[r2SCAN+rVV10] Ag3IrCl7 [Cm]: electrons per atom (filled shells, Ag 4d) = 9.8, band centre from the Fermi level (filled shells, Ag 4d) = -2.45 eV, electrons per atom (filled shells, Ir 5d) = 7.3, band centre from the Fermi level (filled shells, Ir 5d) = -2.66 eV, electrons per atom (filled shells, Cl 3p) = 5.4, band centre from the Fermi level (filled shells, Cl 3p) = -3.16 eV
[r2SCAN meta-GGA] Ag2BaSn2 [C2/m]: electrons per atom (filled shells, Ba 5p) = 6.0, band centre from the Fermi level (filled shells, Ba 5p) = -13.67 eV, electrons per atom (filled shells, Ag 4d) = 9.8, band centre from the Fermi level (filled shells, Ag 4d) = -4.91 eV, electrons per atom (filled shells, Sn 5s) = 1.6, band centre from the Fermi level (filled shells, Sn 5s) = -7.30 eV
[r2SCAN meta-GGA] CaS2 [I4/mcm]: electrons per atom (filled shells, S 3p) = 4.8, band centre from the valence band top (filled shells, S 3p) = -3.64 eV
[r2SCAN meta-GGA] Cd2CsK3Pb2 [Pm]: electrons per atom (filled shells, Pb 6s) = 1.8, band centre from the valence band top (filled shells, Pb 6s) = -7.97 eV, electrons per atom (filled shells, Pb 6p) = 3.9, band centre from the valence band top (filled shells, Pb 6p) = -0.97 eV
[r2SCAN meta-GGA] As2LaPd4 [Cmmm]: electrons per atom (filled shells, As 4s) = 1.5, band centre from the Fermi level (filled shells, As 4s) = -12.00 eV, electrons per atom (filled shells, As 4p) = 3.5, band centre from the Fermi level (filled shells, As 4p) = -4.33 eV
[r2SCAN+rVV10] CsSe2Te4 [P1]: electrons per atom (filled shells, Se 4p) = 4.5, band centre from the valence band top (filled shells, Se 4p) = -2.43 eV
[r2SCAN+rVV10] Br6CsPbTm [P312]: electrons per atom (filled shells, Cs 5p) = 6.0, band centre from the valence band top (filled shells, Cs 5p) = -6.71 eV, electrons per atom (filled shells, Pb 6s) = 2.0, band centre from the valence band top (filled shells, Pb 6s) = -6.08 eV, electrons per atom (filled shells, Pb 6p) = 1.3, electrons per atom (filled shells, Tm 5d) = 1.7
[r2SCAN+rVV10] Ag2Cl8NaSb [P-1]: electrons per atom (filled shells, Ag 4d) = 9.8, band centre from the valence band top (filled shells, Ag 4d) = -1.86 eV, electrons per atom (filled shells, Sb 5s) = 1.4, band centre from the valence band top (filled shells, Sb 5s) = -11.06 eV, electrons per atom (filled shells, Sb 5p) = 2.2, electrons per atom (filled shells, Cl 3p) = 5.5
[r2SCAN meta-GGA] InPd4Pt4 [I4/mmm]: electrons per atom (filled shells, Pd 4d) = 9.3, band centre from the Fermi level (filled shells, Pd 4d) = -2.71 eV, electrons per atom (filled shells, Pt 5d) = 9.0, band centre from the Fermi level (filled shells, Pt 5d) = -3.03 eV, electrons per atom (filled shells, In 5s) = 1.0, band centre from the Fermi level (filled shells, In 5s) = -6.74 eV
[r2SCAN meta-GGA] Ge2PtRh [Pmc21]: electrons per atom (filled shells, Ge 4p) = 2.6, band centre from the Fermi level (filled shells, Ge 4p) = -4.20 eV
[r2SCAN meta-GGA] GdAgP4O12 [P21/c]: electrons per atom (filled shells, P 3p) = 1.1, band centre from the valence band top (filled shells, P 3p) = -6.51 eV, electrons per atom (filled shells, O 2p) = 4.9, band centre from the valence band top (filled shells, O 2p) = -3.91 eV
[r2SCAN meta-GGA] Ba2In15Bi2 [R-3m]: electrons per atom (filled shells, Ba 5p) = 6.0, band centre from the Fermi level (filled shells, Ba 5p) = -14.51 eV, electrons per atom (filled shells, In 5s) = 1.3, band centre from the Fermi level (filled shells, In 5s) = -4.96 eV, electrons per atom (filled shells, In 5p) = 1.9, band centre from the Fermi level (filled shells, In 5p) = -3.36 eV
[r2SCAN meta-GGA] C4Sc5Zr [C2/m]: electrons per atom (filled shells, Sc 3d) = 1.7, electrons per atom (filled shells, Zr 4d) = 2.7, electrons per atom (filled shells, C 2p) = 3.5, band centre from the Fermi level (filled shells, C 2p) = -2.10 eV
[r2SCAN meta-GGA] AlCu2La6 [Immm]: electrons per atom (filled shells, Al 3p) = 2.1, band centre from the Fermi level (filled shells, Al 3p) = -1.37 eV
[r2SCAN+rVV10] LiTlAg2Br6 [R3]: electrons per atom (filled shells, Tl 6s) = 1.2, band centre from the valence band top (filled shells, Tl 6s) = -6.45 eV, electrons per atom (filled shells, Tl 6p) = 1.4, electrons per atom (filled shells, Ag 4d) = 9.9, band centre from the valence band top (filled shells, Ag 4d) = -2.20 eV, electrons per atom (filled shells, Br 4p) = 5.4
[r2SCAN meta-GGA] AgNi4Sc5 [P4/mmm]: electrons per atom (filled shells, Sc 3d) = 1.9, band centre from the Fermi level (filled shells, Sc 3d) = -2.12 eV, electrons per atom (filled shells, Ni 3d) = 8.9, band centre from the Fermi level (filled shells, Ni 3d) = -2.14 eV, electrons per atom (filled shells, Ag 4d) = 9.7, band centre from the Fermi level (filled shells, Ag 4d) = -5.39 eV
[r2SCAN meta-GGA] CuAu5Bi4 [I4]: electrons per atom (filled shells, Cu 3d) = 9.8, band centre from the Fermi level (filled shells, Cu 3d) = -2.79 eV, electrons per atom (filled shells, Au 5d) = 9.7, band centre from the Fermi level (filled shells, Au 5d) = -4.67 eV, electrons per atom (filled shells, Bi 6s) = 1.9, band centre from the Fermi level (filled shells, Bi 6s) = -11.04 eV
[r2SCAN+rVV10] C10H8Cl2CuN2 [P-1]: electrons per atom (filled shells, C 2p) = 2.7, band centre from the valence band top (filled shells, C 2p) = -5.36 eV, electrons per atom (filled shells, Cl 3p) = 5.6, band centre from the valence band top (filled shells, Cl 3p) = -1.82 eV
[r2SCAN meta-GGA] Cu3F5O [P21]: electrons per atom (filled shells, Cu 3d) = 9.0, band centre from the Fermi level (filled shells, Cu 3d) = -2.72 eV, electrons per atom (filled shells, O 2p) = 5.0, band centre from the Fermi level (filled shells, O 2p) = -2.69 eV, electrons per atom (filled shells, F 2p) = 5.7, band centre from the Fermi level (filled shells, F 2p) = -4.66 eV
[r2SCAN meta-GGA] AlPd5 [Pnma]: electrons per atom (filled shells, Pd 4d) = 9.3, band centre from the Fermi level (filled shells, Pd 4d) = -2.69 eV, electrons per atom (filled shells, Al 3p) = 1.9, band centre from the Fermi level (filled shells, Al 3p) = -4.02 eV
[r2SCAN+rVV10] BiGe2Sr2 [Cmmm]: electrons per atom (filled shells, Bi 6p) = 4.0, band centre from the Fermi level (filled shells, Bi 6p) = -2.16 eV
[r2SCAN meta-GGA] LaZn11Ge [C2/m]: electrons per atom (filled shells, Ge 4s) = 1.7, band centre from the Fermi level (filled shells, Ge 4s) = -8.95 eV, electrons per atom (filled shells, Ge 4p) = 3.8, band centre from the Fermi level (filled shells, Ge 4p) = -3.89 eV
[r2SCAN meta-GGA] AgIn2Nb [P4/mmm]: electrons per atom (filled shells, In 5p) = 2.2, band centre from the Fermi level (filled shells, In 5p) = -3.76 eV
[r2SCAN meta-GGA] BaSrGe2 [Pmc21]: electrons per atom (filled shells, Ba 5p) = 6.0, band centre from the Fermi level (filled shells, Ba 5p) = -14.04 eV, electrons per atom (filled shells, Ge 4s) = 1.6, band centre from the Fermi level (filled shells, Ge 4s) = -8.27 eV, electrons per atom (filled shells, Ge 4p) = 3.5, band centre from the Fermi level (filled shells, Ge 4p) = -2.22 eV
[r2SCAN meta-GGA] Hf3RhSi3 [Cmcm]: electrons per atom (filled shells, Hf 5d) = 3.2, band centre from the Fermi level (filled shells, Hf 5d) = -2.50 eV, electrons per atom (filled shells, Rh 4d) = 8.3, band centre from the Fermi level (filled shells, Rh 4d) = -3.46 eV, electrons per atom (filled shells, Si 3p) = 2.9, band centre from the Fermi level (filled shells, Si 3p) = -4.06 eV
[r2SCAN meta-GGA] DyNaO8Pd6 [Pm-3]: electrons per atom (filled shells, Dy 5d) = 1.3, band centre from the Fermi level (filled shells, Dy 5d) = -4.93 eV, electrons per atom (filled shells, Pd 4d) = 8.6, band centre from the Fermi level (filled shells, Pd 4d) = -3.10 eV, electrons per atom (filled shells, O 2p) = 4.9, band centre from the Fermi level (filled shells, O 2p) = -4.95 eV
[r2SCAN+rVV10] MoO12Te3Y2 [Pnma]: electrons per atom (filled shells, Y 4d) = 1.1, band centre from the valence band top (filled shells, Y 4d) = -3.26 eV, electrons per atom (filled shells, Mo 4d) = 3.4, band centre from the valence band top (filled shells, Mo 4d) = -4.48 eV, electrons per atom (filled shells, Te 5s) = 1.4, band centre from the valence band top (filled shells, Te 5s) = -7.79 eV
[r2SCAN+rVV10] Au2HfTe3 [P21/m]: electrons per atom (filled shells, Te 5p) = 4.3, band centre from the Fermi level (filled shells, Te 5p) = -3.60 eV
[r2SCAN meta-GGA] B6Mn2Sc [Immm]: electrons per atom (filled shells, Sc 3d) = 1.7, band centre from the Fermi level (filled shells, Sc 3d) = -3.04 eV, electrons per atom (filled shells, Mn 3d) = 5.8, band centre from the Fermi level (filled shells, Mn 3d) = -2.91 eV, electrons per atom (filled shells, B 2p) = 2.6, band centre from the Fermi level (filled shells, B 2p) = -5.35 eV
[r2SCAN meta-GGA] SrPtP [P-6m2]: electrons per atom (filled shells, Pt 5d) = 9.2, band centre from the Fermi level (filled shells, Pt 5d) = -3.45 eV, electrons per atom (filled shells, P 3p) = 4.1, band centre from the Fermi level (filled shells, P 3p) = -3.43 eV
[r2SCAN meta-GGA] F8HgNa2Tl [P-1]: electrons per atom (filled shells, Tl 6s) = 0.7, band centre from the valence band top (filled shells, Tl 6s) = -4.74 eV, electrons per atom (filled shells, Tl 6p) = 0.5, band centre from the valence band top (filled shells, Tl 6p) = -2.73 eV, electrons per atom (filled shells, Hg 5d) = 9.5, band centre from the valence band top (filled shells, Hg 5d) = -4.82 eV
[r2SCAN meta-GGA] AlRhZnZr [F-43m]: electrons per atom (filled shells, Zr 4d) = 3.4, band centre from the Fermi level (filled shells, Zr 4d) = -2.35 eV, electrons per atom (filled shells, Rh 4d) = 8.4, band centre from the Fermi level (filled shells, Rh 4d) = -2.71 eV, electrons per atom (filled shells, Zn 3d) = 9.9, band centre from the Fermi level (filled shells, Zn 3d) = -7.69 eV